According to r²SCAN ΔSCF on r²SCAN+rVV10 geometries, a surface Zr atom (bonded to 6 O, and to O of the adsorbate; 1.4 Å below the adsorbate-free surface's top heavy atom; one of 3 alike) beside intact adsorbed dicobalt hexacarbonyl tert-butylacetylene on bare monoclinic ZrO2(-111) (coverage 0.75 per nm²) (remark: its lab check passed, but had no case like this; its calibration, in a metal, may not carry over; at best metastable, as a reacted form is lower; less sure, as electrons probably drifted into a level that the hole pulls down; less sure for a transition metal in a compound) has a core-level Zr 3d5/2 binding energy (from the vacuum level of the adsorbate-free surface, calibrated to one measured line) of 186.78 eV.